Crystal; Symmetry; Functional; Remark; Result
LaFeNi2; R-3m; r2SCAN; -; density of states at the Fermi level 0.70 per eV per atom
BaBi2O6; Fddd; r2SCAN; -; "mh* along b 2.2 m_0; mh* along c 2.2 m_0; hole effective mass along [100] 8.0 m_0"
ScHfZr14; Amm2; r2SCAN; -; "Drude plasma energy ħΩ_p 2.09 eV; Fermi velocity vF (rms) 2.05 ×10⁵ m/s; resistivity–mean free path product (ρλ) 25.1 ×10⁻¹⁶ Ω m²; ħω_p,min 1.95 eV; maximum Drude plasma frequency 2.15 eV; product of resistivity and electron mean free path along the most favourable axis 22.7 ×10⁻¹⁶ Ω m²"
Ho(CO3)(OH); P2_12_12_1; HSE06; 4f levels left out; computed minimum vertical gap between the valence and conduction bands 7.35 eV
Ti6ZnSn; Pm-3; r2SCAN; -; "Vzz(Ti) 3.33 ×10²¹ V/m²; quadrupole asymmetry parameter for titanium 0.45; Ti NQCC (absolute value) 19.9 MHz; highest-frequency Ti NQR line 4.17 MHz; Vzz(Zn) -0.24 ×10²¹ V/m²; quadrupole asymmetry parameter for zinc 0.86"
TaMoSe4; P-6m2; r²SCAN+rVV10; -; "L* value 68; a* value -3; b* value -5; C* (CIELAB color) 6"
CaGa2GeO6; C2/c; r2SCAN; -; "Ge–O nearest-neighbor distance 1.74 Å; Ga–O nearest-neighbor distance 1.86 Å; Ca–O nearest-neighbor distance 2.36 Å"
Zr2Ni9Zn; P4/mmm; r2SCAN; -; "imaginary part of the interband dielectric function at 3 eV 19; imaginary part of the interband dielectric function at 5 eV 7.7"
Co(VO)2(PO4)2·4H2O; P-1; r²SCAN+U; -; "molecular-field ordering temperature 38 K; Weiss temperature 27 K"
Yb(CH3ON)2(HCO2)3; C2; r2SCAN; -; "bulk-to-shear modulus ratio 2.44; longitudinal sound velocity 4.74 km s⁻¹; shear wave velocity 2.44 km s⁻¹; average sound velocity 2.74 km s⁻¹; Debye temperature TD 382 K; minimum lattice thermal conductivity 1.2 W m-1 K-1"
PrOF; R-3m; HSE06; 4f levels left out; computed energy gap 5.92 eV
Cu2CdSiSe2S2; C2; r2SCAN; -; "mean Bader atomic volume of copper 14.5 Å3; mean Bader atomic volume of cadmium 20.2 Å3; mean Bader atomic volume of silicon 7.6 Å3; mean Bader atomic volume of selenium 28.9 Å3; mean Bader atomic volume of sulfur 25.3 Å3"
LaCoSn2Bi; P4/mmm; r²SCAN+rVV10; -; "average partial charge on lanthanum by Bader partitioning 1.35 e; average partial charge on cobalt by Bader partitioning -0.63 e; average partial charge on tin by Bader partitioning 0.07 e; average partial charge on bismuth by Bader partitioning -0.86 e"
VCr4Ga; C2/m; r2SCAN; -; "fractional change in magnetic moment per fractional change in volume 1.68; modulus of hydrostatic compression 111 GPa"
CaBi2HfO6; R3; r2SCAN; -; "hole effective mass mh* in the (001) plane 7.9 m_0; mh* along c 10 m_0"
RhPd2Pt9; P4/mmm; r2SCAN; -; B0 246 GPa
Rb2NaAl2(PO4)3; P2_1/c; r2SCAN; -; volume per atom 14.1 Å³/atom
Zr5In3Se; P6_3/mcm; r2SCAN; -; "Zr–Se nearest-neighbor distance 2.69 Å; Zr–In nearest-neighbor distance 3.00 Å"
Ba2NdCu2NbO8; P4/mmm; r²SCAN+U; -; "mean Bader atomic volume of barium 21.8 Å3; mean Bader atomic volume of neodymium 15.5 Å3; mean Bader atomic volume of copper 10.1 Å3; mean Bader atomic volume of niobium 8.6 Å3; mean Bader atomic volume of oxygen 12.6 Å3"
Ti5Rh6Zn; Immm; r2SCAN; -; "average partial charge on titanium by Bader partitioning 1.48 e; average partial charge on rhodium by Bader partitioning -1.27 e; average partial charge on zinc by Bader partitioning 0.23 e"
C12H8O4Pb; C2/c; r²SCAN+rVV10; -; ΔHf -0.33 eV per atom
TiNiGa; P-62m; r2SCAN; -; net magnetization 0.12 μ_B/atom
Ag2ScAlO4; P-3m1; r2SCAN; -; r2SCAN band gap without spin-orbit coupling 2.00 eV
Si2NCl5; P2_1/c; r²SCAN+rVV10; -; "elastic constant C11 13.6 GPa; elastic constant C12 6.5 GPa; elastic constant C13 6.0 GPa; elastic constant C22 15.7 GPa; elastic constant C23 2.1 GPa; elastic constant C33 23.2 GPa"